Computed values

## ordered Mg₀.₅Zn₀.₅O (space group R3̄m), -2.4% biaxial strain in the (0001) plane
DFT (PBE) results
lowest ω_opt(Γ) (< 0 if imaginary): 161.8 cm⁻¹
mean clamped-ion dielectric constant: 3.986
mean long-wavelength refractive index: 1.996
linear birefringence (e-ray index minus o-ray index): 0.010

## RuTiHfN₃ (space group P3m1)
PET-OMAD-S (machine-learned potential) results
lowest ω_opt(Γ) (< 0 if imaginary): 112.4 cm⁻¹

## ordered W₀.₅Mo₀.₅O₃, ultrathin sheet
DFT (PBEsol) results
hole conductivity effective mass (directional harmonic mean): 1.189 m0

## Ti₂N₂O (space group Cmc2₁), +1.5% uniaxial strain along [100], other dimensions held
DFT (PBEsol) results
remark: doubtful
hole conductivity effective mass (directional harmonic mean): 1.930 m0